Calculated properties

Formula & Symmetry & Functional & Electron effective mass [m0] \\
\hline
Cs$_2$TiF$_7$ & C2/c & r2SCAN meta-GGA & 17.00 \\
C$_{12}$H$_8$Cl$_2$N$_2$O$_2$Os & Pc & r2SCAN+rVV10 & 6.00 \\
RbCoTiSe$_3$ & P2$_1$/m & r2SCAN meta-GGA & 1.20 \\
NaBiH$_2$F$_8$ & P$\bar{1}$ & r2SCAN+rVV10 & 1.60 \\
CsKPo$_2$ & P$\bar{6}$m2 & r2SCAN+rVV10 & 0.22 \\
La$_3$AuS$_6$ & P$\bar{1}$ & r2SCAN+rVV10 & 1.50 \\
CsUOsO$_6$ & Imma & r2SCAN meta-GGA & 2.80 \\
Pb$_2$PdCl$_6$ & P2$_1$/c & r2SCAN+rVV10 & 5.00 \\
BaPb$_2$(CO$_3$)$_2$F$_2$ & R$\bar{3}$m & r2SCAN+rVV10 & 1.30 \\
RbBaPaS4 & I4mm & r2SCAN+rVV10 & 2.70 \\
NaPb$_2$InCl$_6$ & R3 & r2SCAN+rVV10 & 2.20 \\
bixbyite dysprosium oxide & - & r2SCAN meta-GGA & 0.51 \\
Sr2AuN & R-3m & r2SCAN meta-GGA & 0.26 \\
CaAg$_2$GeS$_4$ & I$\bar{4}$2m & r2SCAN meta-GGA & 0.25 \\
NaMnScF6 & P42nm & r2SCAN+U & 3.50 \\
BiSbOS$_2$ & P4/nmm & r2SCAN+rVV10 & 0.17 \\
CsHoZnTe$_3$ & Cmcm & r2SCAN+rVV10 & 0.51 \\
AcFeO3 & Imma & r2SCAN+U & 9.00 \\
Tl$_4$Y$_3$BiS$_8$ & R$\bar{3}$m & r2SCAN+rVV10 & 0.40 \\
cesium hydride & Pm$\bar{3}$m & r2SCAN+rVV10 & 0.54 \\
GdTbAg$_2$S$_4$ & Cmm2 & r2SCAN meta-GGA & 0.49 \\
Rb$_2$KGaSb$_2$ & Ibam & r2SCAN+rVV10 & 0.60 \\
CsLiSnCl$_6$ & P312 & r2SCAN+rVV10 & 1.60 \\
C$_3$H$_9$N$_9$O & P2$_1$ & r2SCAN+rVV10 & 5.40 \\